Q: What does PBEsol give for K2Ga2As3 [P21/c, No. 14]?
A: The electron band mass is 0.16 m0.

Q: What does mTASK give for K6Fe2O5 [Cm, No. 8]?
A: The largest local magnetic moment (spin contribution) is 3.618 μB.

Q: What does N12-SX give for V2ZrS4Te2 [P-3m1, No. 164] (in the Hf2ZrS4Te2 lattice)?
A: The calculated bandgap energy is 0.00 eV.

Q: What does HSE06 give for FrKNaAuTe2 [P3m1] (on the lattice of FrKAgAuTe2)?
A: The calculated bandgap energy is 0.23 eV.

Q: What does MS-B86bl give for MgTi2O4 [Cmcm] (+1.5% biaxial strain in the (001) plane)?
A: The N(E) within ~0.4 eV of E_F is 0.436 states/eV per atom.

Task: estimate the PET-OMAD-S (machine-learned potential) result for NbRh2Al [Fm-3m, No. 225] (remark: doubtful: the cell is unstable against strain in DFT).
Answer: c11 116.0 GPa, c12 256.9 GPa and c44 60.46 GPa

Task: estimate the HSE06 result for ordered Hg0.4Zn0.6S0.6Te0.4 [R3m, No. 160].
Answer: crystal density 6.086 g cm⁻³, mean nearest-neighbour (NN) spacing 2.469 angstrom, a 4.183 angstrom, c-axis length 51.25 angstrom and mean first-shell distance ⟨R⟩ for the Hg site 2.573 angstrom

Task: estimate the PBEsol result for cubic cobalt(II) oxide [Fm-3m, No. 225] (-0.8% (110) biaxial strain) (remark: not the ground state; doubtful).
Answer: N(E) within ~0.2 eV of E_F 1.967 states/eV per atom

Q: What does r2SCAN give for TaAg [P4/nmm, No. 129] (in the TaPd lattice)?
A: The mean nearest-neighbour (NN) spacing is 2.731 angstrom and the average of the 14 shortest interatomic distances from the Ag site is 2.957 angstrom.

Task: estimate the r2SCAN result for GeTiO3 [P4mm, No. 99] (at a pressure of 12 GPa).
Answer: hole effective mass m_h* harmonically averaged over directions 0.550 m0

Task: estimate the PET-OMat-S (machine-learned potential) result for Fe5Pt4Ni [P4/mmm, No. 123] (+1.5% strain applied along the [001] axis).
Answer: mean atomic volume 13.0 Å³/atom

Q: What does r2SCAN give for Cs2LiOsC6N6 [Fm-3m]?
A: The N(E) within ~0.4 eV of E_F is 0.257 states/eV per atom, the electron spin polarization in an energy window around E_F is -82.30 % and the largest local magnetic moment (spin contribution) is 0.419 μB.

Task: estimate the MACE-MPA-0 (machine-learned potential) result for Ba2PtNiSb2 [P-6m2, No. 187].
Answer: c44 21.64 GPa, Poisson's ratio from the Hill-averaged bulk and shear moduli 0.313, polycrystalline longitudinal elastic wave velocity v_l 3.292 km/s, isotropic aggregate V_S 1.717 km/s and Debye temperature Θ_D from the average sound velocity 185.3 K

Task: estimate the MS-PBEl result for Fe2InS2 [I4/mmm, No. 139].
Answer: formation energy from the elements -0.13 eV atom⁻¹

Task: estimate the rVV10 result for n-butane (C4H10) (-3.6% (001) biaxial strain) (remark: doubtful).
Answer: hole effective mass m_h* harmonically averaged over directions 2.844 m0

Task: estimate the PBEsol result for ordered In0.25Al0.75As0.125P0.125Sb0.75 [Cm, No. 8] (-3% (001) biaxial strain).
Answer: mean atomic volume 27.3 Å³/atom

Task: estimate the r2SCAN result for manganese aluminum [Pm-3m, No. 221].
Answer: N(E) within ~0.2 eV of E_F 0.508 states/eV per atom, mean carrier speed at the Fermi energy 5.506 10⁵ m/s, electron spin polarization in an energy window around E_F -43.16 % and largest local magnetic moment (spin contribution) 3.368 μB
In experiments on MnAl (τ, P4/mmm), the ordered moment is 1.94 μB (for Mn).

Q: What does MACE-MPA-0 (machine-learned potential) give for Co2WSi3 [P-4m2]?
A: The formation energy from the elements is -0.25 eV atom⁻¹.

Task: estimate the r²SCAN+D3(BJ) result for Hf2TeOH2Br2 [Pm, No. 6].
Answer: electron band mass 0.79 m0

Task: estimate the PBEsol result for ordered TiSi0.75Ge0.25 [P2/m, No. 10] (+3% strain applied along the [100] axis).
Answer: N(E) within ~0.2 eV of E_F 0.550 states/eV per atom, energy difference ΔE with respect to the unstrained lattice 4.641 meV per atom and longitudinal stress in uniaxial tension (+) or compression (−) 3.217 GPa

Task: estimate the PBEsol result for Mg2FeH6 [Fm-3m] (remark: doubtful).
Answer: hole effective mass m_h* harmonically averaged over directions 6.803 m0

Q: What does r2SCAN give for Al5N3PAs [R3m, No. 160]?
A: The mean atomic volume is 14.2 Å³/atom.

Task: estimate the r2SCAN result for Bi2FeScO6 [P4/mmm, No. 123] (in the Bi2FeAlO6 lattice).
Answer: N(E) within ~0.2 eV of E_F 0.112 states/eV per atom, electron spin polarization in an energy window around E_F -82.25 % and largest local magnetic moment (spin contribution) 0.953 μB

Task: estimate the PET-OMat-S (machine-learned potential) result for RhPt5 [P4/mmm, No. 123] (+4.5% (001) biaxial strain).
Answer: energy difference ΔE with respect to the unstrained lattice 29.24 meV per atom and average of the two in-plane principal stresses (tension taken as positive) 5.955 GPa

Task: estimate the SCAN result for Cr5Pb [Cmmm, No. 65] (remark: doubtful: it includes the strain energy of another functional's geometry).
Answer: formation energy from the elements 0.45 eV atom⁻¹

Task: estimate the HSE06 result for Rb2K2ZnBi2 [R-3m, No. 166] (in the Cs2K2ZnBi2 lattice).
Answer: calculated bandgap energy 0.78 eV

Q: What does CHGNet 0.3.0 (machine-learned potential) give for L12 USn3 (remark: not the ground state)?
A: The c11 is 43.47 GPa, the c12 is 44.99 GPa and the c44 is -0.30 GPa.

Q: What does r2SCAN give for ordered Mg0.8Zn0.2Te [R-3m, No. 166]?
A: The mean atomic volume is 25.7 Å³/atom.

Task: estimate the PBEsol result for Na2WBr6 [Fm-3m, No. 225].
Answer: lowest zone-center optical phonon frequency (negative if imaginary) -60.79 cm^-1

Task: estimate the WC result for Pd2NiGa [P4/mmm].
Answer: mean atomic volume 13.4 Å³/atom

Task: estimate the r2SCAN result for FeRh4AgGa2 [P4/mmm, No. 123].
Answer: formation energy from the elements -0.39 eV atom⁻¹

Q: What does HSE12+SOC give for Y2TaMoCSi2 [Cm] (on the lattice of Y2CrMoCSi2)?
A: The N(E) within ~0.2 eV of E_F is 0.252 states/eV per atom.